Simulation summary

orthorhombic ScCu5Al7 (Imm2, no. 44) was studied in DFT (r2SCAN), where its L* equals 83, its CIELAB a* equals 1, its colour coordinate b* equals 0.00 and its chroma (C*ab) equals 1. L12 Mg3In was studied in DFT (r2SCAN), where its L* equals 92, its CIELAB a* equals 3, its colour coordinate b* equals -1 and its chroma (C*ab) equals 3. Within DFT (r2SCAN), orthorhombic TbNiSn (Pnma, no. 62) is found to have a L* of 72, a CIELAB a* of 3, a colour coordinate b* of 0.00 and a chroma (C*ab) of 3. Within r2SCAN+rVV10, tetragonal CuAuGa2Te4 (I-42m, no. 121) is found to have a L* of 63, a CIELAB a* of 1, a colour coordinate b* of -4 and a chroma (C*ab) of 4. tetragonal Ca3MgGa2 (P4/mmm, no. 123) was studied in DFT (r2SCAN), where its L* equals 84, its CIELAB a* equals -3, its colour coordinate b* equals 5 and its chroma (C*ab) equals 5. monoclinic VCrSi4 (C2/m, no. 12) was studied in DFT (r2SCAN), where its L* equals 73, its CIELAB a* equals -3, its colour coordinate b* equals -3 and its chroma (C*ab) equals 4. tetragonal Nb5Pd4Au (P4/mmm, no. 123) was studied in DFT (r2SCAN), where its L* equals 83, its CIELAB a* equals 2, its colour coordinate b* equals 12 and its chroma (C*ab) equals 12. trigonal HfZrC (P3m1, no. 156) was studied in DFT (r2SCAN), where its L* equals 66, its CIELAB a* equals 13, its colour coordinate b* equals 0.00 and its chroma (C*ab) equals 13. CaCu2In3 (P6/mmm) was studied in DFT (r2SCAN), where its L* equals 83, its CIELAB a* equals 1, its colour coordinate b* equals 0.00 and its chroma (C*ab) equals 1. monoclinic CuIn2 (C2/c, no. 15) was studied in DFT (r2SCAN), where its L* equals 92, its CIELAB a* equals -2, its colour coordinate b* equals 1 and its chroma (C*ab) equals 2. hexagonal LaNiCu (P-6m2, no. 187) was studied in DFT (r2SCAN), where its L* equals 81, its CIELAB a* equals 0.00, its colour coordinate b* equals 1 and its chroma (C*ab) equals 1. tetragonal La2ScPt4Ga3 (P-4m2, no. 115) was studied in DFT (r2SCAN), where its L* equals 74, its CIELAB a* equals 0.00, its colour coordinate b* equals 4 and its chroma (C*ab) equals 4. tetragonal Sr2InBi4 (P-4m2, no. 115) was studied in r2SCAN+rVV10, where its L* equals 67, its CIELAB a* equals -3, its colour coordinate b* equals -12 and its chroma (C*ab) equals 13. Within DFT (r2SCAN), trigonal Ca2RhC2 (P-3m1, no. 164) is found to have a L* of 71, a CIELAB a* of -14, a colour coordinate b* of 3 and a chroma (C*ab) of 14. Within DFT (r2SCAN), Ba2Pd3Sn4Ge (P-4m2) is found to have a L* of 78, a CIELAB a* of 4, a colour coordinate b* of 12 and a chroma (C*ab) of 13. cubic La6In2CO (Fm-3m, no. 225) was studied in DFT (r2SCAN), where its L* equals 77, its CIELAB a* equals 4, its colour coordinate b* equals 3 and its chroma (C*ab) equals 5. tetragonal Li2NiP2 (P4/mbm, no. 127) was studied in DFT (r2SCAN), where its L* equals 61, its CIELAB a* equals 0.00, its colour coordinate b* equals -10 and its chroma (C*ab) equals 10. Hf12In3Bi (P4/mmm) was studied in DFT (r2SCAN), where its L* equals 79, its CIELAB a* equals 2, its colour coordinate b* equals 4 and its chroma (C*ab) equals 4. Within DFT (r2SCAN), tetragonal Ba2AgZn3Ge4 (P-4m2, no. 115) is found to have a L* of 74, a CIELAB a* of 1, a colour coordinate b* of -4 and a chroma (C*ab) of 4. monoclinic Ca2AlGe2 (C2/m, no. 12) was studied in DFT (r2SCAN), where its L* equals 75, its CIELAB a* equals 0.00, its colour coordinate b* equals -2 and its chroma (C*ab) equals 2. tetragonal ordered YRh2Sn0.5Ge1.5 (P-4m2, no. 115) was studied in DFT (r2SCAN), where its L* equals 76, its CIELAB a* equals 3, its colour coordinate b* equals 8 and its chroma (C*ab) equals 9. monoclinic Nb2WMo8 (C2/m, no. 12) was studied in DFT (r2SCAN), where its L* equals 82, its CIELAB a* equals 0.00, its colour coordinate b* equals 0.00 and its chroma (C*ab) equals 1. TiW (P21/m) was studied in DFT (r2SCAN), where its L* equals 77, its CIELAB a* equals 1, its colour coordinate b* equals 0.00 and its chroma (C*ab) equals 1. orthorhombic Sr2MgCu (Amm2, no. 38) was studied in DFT (r2SCAN), where its L* equals 87, its CIELAB a* equals -4, its colour coordinate b* equals 8 and its chroma (C*ab) equals 9.